Calculated properties

Compound  Case  Method  Remark  Minimum energy thermochemically required for the reaction at 0 K [eV]
the gas-phase dissociative ionization e⁻ + (SiH3)2O → SiH3⁺ + SiH3O + 2 e⁻  -  B2GP-PLYP-D3(BJ)//ωB97X-D3(BJ)  not checked against measurements  13.54
the gas-phase dissociative electron attachment e⁻ + CH → C + H⁻  -  CCSD(T)//ωB97X-D3(BJ)  not checked against measurements  2.70
gas-phase dissociative ionization e⁻ + MgHEt → MgEt⁺ + H + 2 e⁻  -  CCSD(T)//ωB97X-D3(BJ)  not checked against measurements  9.34
gas-phase DI channel e⁻ + AlHCl2 → 2e⁻ + AlCl2⁺ + H  -  r2SCAN-D4//ωB97X-D3(BJ)  not checked against measurements  11.34
the gas-phase dissociative electron attachment e⁻ + InBr3(NHMe2) → InBr2(NHMe2) + Br⁻  -  r2SCAN-D4//ωB97X-D3(BJ)  not checked against measurements  0.15
gas-phase dissociative electron attachment e⁻ + Mo(C2Me2)(CO)4 → Mo(C2Me2)(CO)3⁻ + CO  C2Me2: 2-butyne  ωB97M-V//ωB97X-D3(BJ)  not checked against measurements  -0.08
the gas-phase dissociative electron attachment e⁻ + SiH2ClI → SiH2I + Cl⁻  -  ωB97M-V//ωB97X-D3(BJ)  not checked against measurements  1.06
dissociative electron attachment to gas-phase HfF3(NH2) yielding HfF2(NH2)⁻ + F  -  ωB97M-V//ωB97X-D3(BJ)  not checked against measurements  6.14